A neutral Se monovacancy (next to 3 Bi) in a sheet of AsBiSe3 (45-atom supercell, elemental reference states) was studied in DFT-LDA (remark: doubtful: it includes the strain energy of another functional's geometry), where its ΔEf equals 0.99 eV.

Within HSE, tetragonal FeMn2Ni2Pt (space group No. 99) is found to have a computed bandgap energy of 0.00 eV.

Within GGA-PBEsol, Hg substituting for Au (next to 4 In and 4 Sb) in Au3In3BiSb2 (space group P3m1) (1 in 12) is found to have an electronic density of states near the Fermi level (within about 0.4 eV) of 0.431 states/eV per atom.

Within PBEsol+DMFT, rhombohedral Ag2Br6Ru (space group No. 148) is found to have a largest paramagnetic-state d-shell local moment at long times of 1.742 Bohr magnetons and a highest instantaneous on-site magnetic moment of the d electrons of 2.151 Bohr magnetons.